First-principles data

When cubic Cs2SiF6 (Fm-3m) is calculated with HSE06+BSE, the lowest direct exciton binding energy is 1.666 eV and the n_BSE(589 nm) is 1.487. In the lab, it shows a refractive index of 1.391 (cubic, at 589 nm).
We ran DFT (LDA) on tetragonal ZnB2GeN4 (I-42m) and found that its theoretical Eg is 2.9 eV.
We ran DFT-r2SCAN on tetragonal Cs3MnO4 (cesium manganese oxide) (I-42m) and found that its V/N is 24 Å3/atom.
We ran HISS+SOC on BaCaPb4 (Pnma) (+4.5% biaxial strain in the (010) plane) and found that its mean density of states in a window of roughly ±0.4 eV centred on EF is 0.430 states/eV per atom.
When orthorhombic Mn2Mg5Ga intermetallic (Pbam) is calculated with PBEsol+DMFT, the maximum PM-phase persistent d-shell moment is 3.339 μ_B and the maximum instantaneous local moment of a d shell is 3.474 μ_B.
We ran DFT-r2SCAN on rhombohedral RuNi3Ag3Al intermetallic (R3m) and found that its density ρ is 9.381 g/cm3, its mean nearest-neighbor separation is 2.547 angstrom, its lattice parameter a is 4.272 angstrom, its length of lattice vector c is 21.09 angstrom and its mean distance d_avg of the 14 nearest atoms from the Ag site is 2.796 angstrom.
We ran PET-MAD-S 1.6 (machine-learned potential) on rhombohedral PbSi8C (R3m) and found that its V/N is 20 Å3/atom.
We ran DFT-PBEsol on tetragonal Mn2FeGa intermetallic (P4/mmm) and found that its orbital moment of the most magnetic element is 0.034 μ_B.
When monoclinic Ag2CdSiSSe3 (Cm) is calculated with DFT-HSE06, the me* is 0.16 mₑ.
We ran DFT-PBEsol on orthorhombic BaAu2AlGa intermetallic (Pmm2) and found that its mean density of states in a window of roughly ±0.2 eV centred on EF is 0.581 states/eV per atom.
When cubic Mg4La4CdAg3In4 (P-43m) is calculated with DFT-r2SCAN, the V/N is 25 Å3/atom.
When tetragonal GdNi2P2 (gadolinium nickel phosphide) (I4/mmm) (uniaxial [100] strain of +1.6%) is calculated with DFT-PBEsol, the V/N is 14 Å3/atom.
When rhombohedral KCoO2 (potassium cobalt oxide) (R-3m) is calculated with DFT-PBEsol, the bulk modulus B is 145 GPa.
We ran DFT (LDA) on Sr2Zn2As3 (C2/m) (remark: doubtful: it includes the strain energy of another functional's geometry) and found that its formation energy per atom is -0.8 eV atom⁻¹.
We ran rev-vdW-DF2 on trigonal Ti3VS3Se5 (P3m1) and found that its V/N is 20 Å3/atom.
When In3Al3Sb2As4 (P3m1) is calculated with evGW0@r2SCAN, the theoretical Eg is 1.1 eV.
We ran DFT-r2SCAN on monoclinic CaV2O6 (calcium vanadium oxide) (C2/m) (uniaxial [010] strain of -0.5%) and found that its maximum distance from Ca to its first-shell neighbors is 2.354 angstrom and its average lateral strain is 0.203 %.
We ran DFT (LDA) on orthorhombic ordered Hf0.5Ti0.5Te2 (Imma) (remark: doubtful: it includes the strain energy of another functional's geometry) and found that its structural energy difference relative to the P2/c form is 39.30 meV/atom.
We ran DFT-HSE06 on tetragonal La2Pd4Al3Si (lanthanum palladium aluminum silicide) (P-4m2) (remark: doubtful: it includes the strain energy of another functional's geometry) and found that its formation energy per atom is -1.0 eV atom⁻¹.
When 2H-WTe2 (P63/mmc) (at 1 GPa) is calculated with DFT-HSE06, the absorption edge at α = 10 μm⁻¹ is 1.767 eV, the 589 nm reflectivity is 41.75 %, the refractive index at a wavelength of 589 nm is 4.418, the k (589 nm) is 0.991, the refractive index at a wavelength of 193 nm is 1.618 and the k (193 nm) is 2.527.
We ran rSCAN on monoclinic HfNb4N5 (hafnium niobium nitride) (C2/m) and found that its mean density of states in a window of roughly ±0.2 eV centred on EF is 0.357 states/eV per atom.
When orthorhombic ordered Sn0.5Si0.5O2 (Cmmm) is calculated with PBE0, the theoretical minimum direct energy gap is 4.478 eV.
We ran DFT (LDA) on cubic Cr4SnS8 (chromium tin sulfide) (F-43m) (moments aligned in the same direction) and found that its theoretical Eg is 0.0 eV.
We ran HSE12 on WNb2Cr2N5 (Imm2) and found that its largest local magnetic moment (spin contribution) is 2.526 μ_B.